Computed values

| Formula | System | Functional | Remark | Log10 of the rate constant of crossing the barrier in s⁻¹ (from the adsorbed state, 400 °C) |
|---|---|---|---|---|
| α-cristobalite SiO2(101) with 4.9 single silanols per nm² | reaction O-SnBr3* + NH3 → O-SnBr2(NH2)* + HBr (co-reactant's ligand exchange; following O-H* + SnBr4 → O-SnBr3* + HBr; the grafted Sn is bonded to one O of the surface), 1.63 nm² cell | transition-state theory on rev-vdW-DF2//r2SCAN+rVV10 | r2SCAN+rVV10 missed its lab check on barriers; the products lie above the transition state | 3.7 |